First-principles data

Compound  Symmetry  Case  Functional  Remark  Result
gaseous tricarbonyl(methylcyclopentadienyl)manganese (Mn(MeCp)(CO)3)  -  O atom (bonded to C; one of 3 alike), isolated gas-phase molecule  r2SCAN ΔSCF on r2SCAN+rVV10 geometries  its lab check passed, but lacked some of these elements  O 1s XPS binding energy on the vacuum scale with single-line experimental calibration 538.77 eV; O 1s binding energy shift relative to O bonded to 2 H in gas-phase H₂O -1.13 eV; initial-state component of the O 1s binding energy shift with respect to O coordinated by 2 H atoms in gaseous H₂O 1.41 eV; screening term in ΔEB(O 1s) relative to O bound to 2 H in H₂O(g) -2.54 eV
amorphous-phase InGaZnO₄  -  Ga atom (bonded to 4 O; 2.36 Å from the defect) at an O vacancy (charge +2; the missing O was bonded to 1 In, 1 Ga and 2 Zn; nearest metals Zn at 1.9 Å, Ga at 2.4 Å, Zn at 2.5 Å, In at 2.6 Å and Ga at 3.4 Å)  DFT (r2SCAN)  such values missed their lab check; a learned potential made the glass; includes a lasting rearrangement of the glass  ⁷¹Ga QCC (C_Q) 18.3 MHz; quadrupolar asymmetry parameter ηQ 0.64
gaseous Ni(Me-amd)2  -  Me-amd: N,N'-dimethylacetamidinato  PBE0-D3(BJ)  -  molecular dipole 0.00 D; E(HOMO) -4.96 eV; calculated energy difference between the LUMO and the HOMO 4.73 eV; zero-point vibrational correction 689.1 kJ/mol; standard molar entropy at 298 K 563 J/(mol K); ω of the strongest IR band (harmonic) 1615 cm⁻¹
α-Ga2O3  R-3c  interstitial W  DD-RSH-CAM  a lower state may be missing; spin-orbit coupling matters here, and is left out; less sure for a partly filled d or f shell; a charge may not be stable; the host's gap may be too wide; this method missed its lab check  (5+/4+) level relative to the valence band maximum 3.58 eV; (5+/4+) level's depth below the conduction band minimum 2.32 eV; (4+/3+) level relative to the valence band maximum 3.71 eV; (4+/3+) level's depth below the conduction band minimum 2.19 eV
α-cristobalite SiO2(101) with 4.9 Si-H per nm²  -  reaction Si-H* + MoOCl4 → Si-(MoOCl4·H)*, 1.63 nm² cell  rev-vdW-DF2//r2SCAN+rVV10  not checked against measurements  reaction energy to the adsorbed products, relative to the separated reactants -0.37 eV
one W atom on free-standing monolayer 1T-HfS2 with two S vacancies, one in each face and as close as they can be  -  -  rev-vdW-DF2 on r2SCAN+rVV10 geometries  the same calculation in r2SCAN+rVV10 missed its lab check  −ΔE_ads at the most stable site, relative to the free atom 5.71 eV; ETS (through-sheet penetration, free atom = 0) -4.32 eV; lowest-energy-site energy with respect to an adatom on the pristine monolayer -0.54 eV; energy of the penetration transition state referenced to the adatom on the pristine sheet 0.85 eV
clean (110) surface of tungsten  -  reaction Mo(C6H6)2 → C12H11Mo* + H* (by C-H scission), 10 Pa gas pressure, 1.13 nm² cell  transition-state theory on rev-vdW-DF2//r2SCAN+rVV10  this method missed its lab check on sticking probabilities; a structure isn't fully relaxed; crowded by its periodic images  log10 of the probability of reaction per gas-surface collision at 250 °C 0.0
amorphous In-Ga-Zn oxide (In:Ga:Zn = 1:4:1)  -  O atom (bonded to 1 In and 2 Ga; 3.85 Å from the defect) at interstitial H (charge -1; as H on metal; nearest metals Ga at 1.6 Å, Zn at 2.5 Å, Ga at 2.7 Å, In at 2.9 Å and In at 3.3 Å)  DFT (r2SCAN)  such values missed their lab check; a learned potential made the glass; usually not the lowest form at this charge  ¹⁷O quadrupole coupling C_Q (eQV_zz/h) 5.52 MHz; quadrupolar asymmetry parameter ηQ 0.11
the reaction PH3* → PH2* + H* on Si-terminated CoSi2(111)  -  -  harmonic transition-state theory on r2SCAN+rVV10//rev-vdW-DF2  the same calculation in rev-vdW-DF2 missed its lab check on barriers  log₁₀ of the forward rate constant kf (s⁻¹) at 200 °C 4.1; log₁₀ of the forward rate constant kf (s⁻¹) at 300 °C 5.7; log₁₀ of the forward rate constant kf (s⁻¹) at 400 °C 6.8; base-10 logarithm of the per-site reverse rate constant in s⁻¹ at 300 °C and unit coverages 2.8; log10 of the probability of reaction per surface impingement from the gas at 300 °C 0.0
substitutional Mo at the Zr site 4.3 Å below the Si-terminated ZrSi₂(021) surface  -  axes c < a < b  RPBE on rescaled rev-vdW-DF2 geometries  the same calculation in rev-vdW-DF2 missed its lab check on pure metals  substitutional energy of Mo at the Zr site (μ_Mo and μ_Zr from the pure solids) 1.74 eV; E_seg (vs. equivalent site 4.6 Å deep, negative when this site is preferred) -0.02 eV
Si₃N₄(0001) (β phase) covered by NH₂ at 6.0 per nm² and NH at 6.0 per nm²  -  etch step (*N)SiF3 + H2O(g) + H2O(g) → *NH + H2O(g) + SiF3(OH)(g) (H2O breaking the last Si-N back bond, with a second H2O as the proton's relay; once the site has reacted with 2 HF; the site also has a dative bond), A = 1.50 nm² per surface cell  HSE06-D3(BJ)//r2SCAN+rVV10  not checked against measurements; the reference surface relaxed to a lower form  total adsorption energy of both molecules before reaction, negative if bound -1.10 eV
the gas-phase dissociation SnH3(iPr) → SnH2(iPr) + H  -  -  CCSD(T)//ωB97X-D3(BJ)  not checked against measurements  bond strength (BDE, 0 K) 3.22 eV
AlCl on Al-terminated Al₃Ta(110)  -  -  rev-vdW-DF2  some starts fell apart, so it may be short-lived  shortest Al-Al bond length at the adsorbate/surface interface 2.52 Å; shortest Al–Ta bond length between adsorbate and surface 2.63 Å; Al–Cl bond distance in the adsorbate 2.14 Å
aqueous [Zn(H2PO2)(H2O)5]⁺  -  octahedral, singlet, ligand bound by 1 O; ligand, in any protonation state: hypophosphite  ωB97M-V/SMD//B3LYP-D4 with no outer waters  -  IAO partial charge of Zn 1.57 e; q_IAO(H₂PO₂ ligand) -0.80 e; mean net charge per inner-sphere water molecule in the intrinsic atomic orbital basis 0.05 e; maximum hydrogen IAO charge 0.434 e
CH₃NCCH₂* → CH₃NC* + CH₂* reaction on silicon-terminated MnP-type RhSi(011) (axes b < a < c)  -  -  harmonic transition-state theory on RPBE//rev-vdW-DF2  -  log₁₀ of the forward rate constant kf (s⁻¹) at 200 °C -1.2; log₁₀ of the forward rate constant kf (s⁻¹) at 300 °C 1.3; log₁₀ of the forward rate constant kf (s⁻¹) at 400 °C 3.1; base-10 logarithm of the per-site reverse rate constant in s⁻¹ at 300 °C and unit coverages 8.5; log10 of the probability of reaction per surface impingement from the gas at 300 °C -7.3
hydroxylated m-ZrO₂(1̄11) slab carrying 4.5 bridging OH per nm²  -  reaction MoCl5 → MoCl4* + Cl* at a full inhibitor layer of bis(dimethylamino)dimethylsilane (bound by SiMe2(NMe2)2 + H* → SiC4H12N* + C2H7N; 2.3 per nm²), 10 Pa gas pressure, 1.33 nm² cell  transition-state theory on optB88-vdW//r2SCAN+rVV10  not checked against measurements; from a constrained structure, not a true saddle; the final products' energy is unknown; the reference layer relaxed to a lower form; with estimated vibrations  log₁₀ of the net reaction rate per surface site (s⁻¹) at 250 °C, side reactions ignored -33.8; log₁₀ of the net reaction rate per surface site (s⁻¹) at 400 °C, side reactions ignored -26.4; log₁₀ of the net reaction rate per surface site (s⁻¹) at 550 °C, side reactions ignored -21.6
OsGe2  C2/m  r2SCAN structure, axes b < c < a  DFT (r2SCAN)  its Fermi surface is small, so slight doping could change this greatly; it has a gap, or nearly one, in some functional, so may be no metal  product of bulk resistivity and electron mean free path ρ0λ (constant λ, conductivity averaged over directions) 179 ×10⁻¹⁶ Ω m²
MoCl(CO)₃⁻ formation by electron attachment to gas-phase MoCl₂(CO)₃ with loss of a neutral chlorine atom  -  -  PBE0-D3(BJ)//ωB97X-D3(BJ)  not checked against measurements; a ground state's spin is unsure  thermochemical reaction threshold ΔE(0 K) -0.40 eV
amorphous mixed oxide of indium, gallium and zinc in the atomic proportions 4:2:3  -  Zn atom (bonded to 4 O; to 5 O without the defect; 2.22 Å from the defect) at an O vacancy (charge 0; the missing O was bonded to 2 In and 2 Zn; nearest metals In at 1.7 Å, In at 2.2 Å, Zn at 2.2 Å, Zn at 2.6 Å and In at 3.4 Å)  LAK on r2SCAN geometries  such values missed their lab check; a learned potential made the glass; the sign means little, as η is near 1  C_Q (e²qQ/h) of ⁶⁷Zn -11.3 MHz
Pca2_1 Hf₀.₅Zr₀.₅O₂:(Al,Sc) with 6.25% Al and 6.25% Sc on the cation sublattice and 3.12% charge-compensating V_O on the O sublattice  -  0 GPa, Hf₁₄Zr₁₄Al₂Sc₂O₆₂ quasirandom supercell, single configuration  DFT (LDA)  not checked against measurements; a more distorted form of the stress-free polar phase is lower  calculated VBM–CBM gap (counting any defect levels) 3.47 eV
Cl-terminated Si(001)-(2×1)  -  reaction PH3(g) + Cl* → PH2* + HCl(g) (exchange with a surface group; the two bonds swap partners) at a surface Si atom, lateral cell area of 2.36 nm²  r2SCAN+rVV10  not checked against measurements; includes a rearrangement after desorption  E_des of the gaseous product -0.25 eV
gas-phase dissociative electron attachment e⁻ + GeH2(NMe2)2 → GeH2(NMe2)⁻ + NMe2  -  -  r2SCAN-D4//ωB97X-D3(BJ)  not checked against measurements  thermochemical reaction threshold ΔE(0 K) 1.21 eV
gaseous AlMe3(CO)  -  name: carbonyltrimethylaluminium  ωB97X-D3(BJ)  -  Al partial atomic charge (Hirshfeld) 0.45 e; q_Hirshfeld per Me ligand -0.22 e; CO ligand charge (Hirshfeld) 0.21 e
Sr-substituted polar orthorhombic Hf₀.₅Zr₀.₅O₂ with Sr on 6.25% of cation sites and 3.12% of the O sites vacant to compensate it  -  one Hf₁₅Zr₁₅Sr₂O₆₂ quasi-random supercell as a single-domain (111) film, equibiaxial strain of 0%, Voigt axes set with 1 on the long axis and 3 on the polarization vector counted from the fluorite structure  r2SCAN+rVV10  not checked against measurements  second-order elastic constant C44 87 GPa; second-order elastic constant C55 78 GPa; second-order elastic constant C66 105 GPa